[GGA-PBEsol] CePt12 (I4/mmm): D_calc = 19.24 g/cm^3, electronic density of states at the Fermi level N(E_F) = 1.16 per eV per atom
[r²SCAN] Al1 Li2 Pd1 (F-43m): D_calc = 4.38 g/cm^3, formation energy ΔE_cp relative to the most competing phases = 11 meV atom⁻¹, crystal binding energy relative to isolated atoms = 3.23 eV atom⁻¹, electronic density of states at the Fermi level N(E_F) = 0.35 per eV per atom
[r²SCAN] Ba6 Lu2 O18 Ta3 Tl1 (I4/m): D_calc = 8.24 g/cm^3, formation energy ΔE_cp relative to the most competing phases = -1 meV atom⁻¹
[r2SCAN+rVV10] B1 C1 P1 Si1 (R3m): D_calc = 3.03 g/cm^3, formation energy ΔE_cp relative to the most competing phases = 118 meV atom⁻¹, crystal binding energy relative to isolated atoms = 5.89 eV atom⁻¹
[r²SCAN] Fe4 Ga1 (I4/m): D_calc = 8.00 g/cm^3, formation energy ΔE_cp relative to the most competing phases = 69 meV atom⁻¹, crystal binding energy relative to isolated atoms = 4.33 eV atom⁻¹, electronic density of states at the Fermi level N(E_F) = 0.62 per eV per atom
[r2SCAN+rVV10] As1 V1 (P6_3/mmc): D_calc = 6.47 g/cm^3, formation energy ΔE_cp relative to the most competing phases = -81 meV atom⁻¹, crystal binding energy relative to isolated atoms = 4.67 eV atom⁻¹, electronic density of states at the Fermi level N(E_F) = 0.31 per eV per atom; vs measured: As1 V1 (Pnma): density 6.28 g/cm³
[r²SCAN] Ca2 O4 Pb1 (Fd-3m): D_calc = 5.51 g/cm^3, formation energy ΔE_cp relative to the most competing phases = 86 meV atom⁻¹, crystal binding energy relative to isolated atoms = 4.90 eV atom⁻¹
[r2SCAN+rVV10] BaLaH2OCl (P4/nmm): D_calc = 4.75 g/cm^3, formation energy ΔE_cp relative to the most competing phases = 23 meV atom⁻¹, crystal binding energy relative to isolated atoms = 4.70 eV atom⁻¹
[r²SCAN] CsNb9C6Se6 (P-31m): D_calc = 6.19 g/cm^3, formation energy ΔE_cp relative to the most competing phases = 39 meV atom⁻¹, crystal binding energy relative to isolated atoms = 6.28 eV atom⁻¹, electronic density of states at the Fermi level N(E_F) = 0.36 per eV per atom
[r²SCAN] La1 Ni2 Si2 Ta1 (P-6m2): D_calc = 8.11 g/cm^3, crystal binding energy relative to isolated atoms = 5.81 eV atom⁻¹, electronic density of states at the Fermi level N(E_F) = 0.381 per eV per atom
[r2SCAN+rVV10] Na3 O1 Sb1 (Pnnm): D_calc = 2.93 g/cm^3, crystal binding energy relative to isolated atoms = 2.86 eV atom⁻¹
[GGA-PBEsol] Ag1 Nb1 O3 (R3c): D_calc = 6.87 g/cm^3, formation energy ΔE_cp relative to the most competing phases = 38 meV atom⁻¹; vs measured: Ag1 Nb1 O3 (perovskite type): density 6.782 g/cm³ (X-ray cell volume)